Simulation summary

Formula  Symmetry  System  Theory  Remark  Result
Y2PdCu3Ga4  P-4m2  -  HSE06  -  density of electronic states g(E) within roughly 0.4 eV on either side of the Fermi level 0.405 states/eV per atom
TaN  P-62m  -  r2SCAN  -  density of electronic states g(E) within roughly 0.4 eV on either side of the Fermi level 0.089 states/eV per atom
HfTi5N4  P-1  S substituting for N (next to 1 Hf and 5 Ti), 1 in 12  PBEsol  -  density of electronic states g(E) within roughly 0.4 eV on either side of the Fermi level 0.597 states/eV per atom
Ge4NiPt4Ru  Amm2  neutral Pt vacancy defect (VPt) (site 2 of 2), supercell of 30 atoms  vdW-DF2  -  density of electronic states g(E) within roughly 0.4 eV on either side of the Fermi level 0.488 states/eV per atom
CaNb6Sn6  P6/mmm  -  HSE06  -  density of electronic states g(E) within roughly 0.4 eV on either side of the Fermi level 0.374 states/eV per atom
AlZn7  Fm-3m  -  HSE06  -  density of electronic states g(E) within roughly 0.4 eV on either side of the Fermi level 0.268 states/eV per atom
LaZr2Ga2  I4/mmm  neutral Ga-on-La antisite, 25-atom cell  N12  -  density of electronic states g(E) within roughly 0.4 eV on either side of the Fermi level 1.158 states/eV per atom
Al2NiPt2Ti  Pm  -  r2SCAN  doubtful: the average over energy may be far from the value at the Fermi level itself, and can even change the other way  density of electronic states g(E) within roughly 0.4 eV on either side of the Fermi level 0.646 states/eV per atom
NbOSc3  Pm-3m  neutral antisite Nb on the Sc sublattice (NbSc), supercell of 40 atoms  r2SCAN-L  -  density of electronic states g(E) within roughly 0.4 eV on either side of the Fermi level 1.026 states/eV per atom
BiCu  -  In substitutional on Bi (InBi) (11-fold site) in a sheet, site fraction 1/16  r2SCAN  -  density of electronic states g(E) within roughly 0.4 eV on either side of the Fermi level 0.315 states/eV per atom
PdSr2Zn  R3m  neutral antisite Zn on the Pd sublattice (ZnPd), supercell of 28 atoms  HSE06  -  density of electronic states g(E) within roughly 0.4 eV on either side of the Fermi level 0.559 states/eV per atom
SrPt2In2  P-1  -  r2SCAN+rVV10+SOC  -  density of electronic states g(E) within roughly 0.4 eV on either side of the Fermi level 0.461 states/eV per atom
Ca2ZrPd9  P4/mmm  -  OFR2  -  density of electronic states g(E) within roughly 0.4 eV on either side of the Fermi level 0.674 states/eV per atom
Co7Pt  Fm-3m  Ni substitutional on Co (NiCo) (next to 12 Co), site fraction 1/28  r2SCAN  -  density of electronic states g(E) within roughly 0.4 eV on either side of the Fermi level 0.839 states/eV per atom; spin polarization P close to the Fermi level -70.82 %; total magnetic moment per cell 53.56 μB; max. atomic spin moment ms 2.008 μB
barium iron tantalate  P4/mmm  neutral Ba interstitial (Ba_i), supercell of 30 atoms  HSE06  not the ground state  density of electronic states g(E) within roughly 0.4 eV on either side of the Fermi level 0.078 states/eV per atom; spin polarization P close to the Fermi level -64.21 %; total magnetic moment per cell 13.78 μB; max. atomic spin moment ms 4.051 μB
Pt9YZr2  P4/mmm  Nb substitutional on Zr (NbZr), site fraction 1/4  HISS  -  density of electronic states g(E) within roughly 0.4 eV on either side of the Fermi level 0.164 states/eV per atom